TaN (10-16) twin boundary (WC type)
functional: PBEsol + Landauer transport
remark: the same calculation in r2SCAN missed its lab check on pure metals' clean boundaries; sensitive to the cell, as the crystal has few channels
RA product: 148 fΩ m²
mean electron reflectance: 82.7 %
Landauer conductance divided by cross-sectional area: 0.005582 ×10¹⁵ S/m²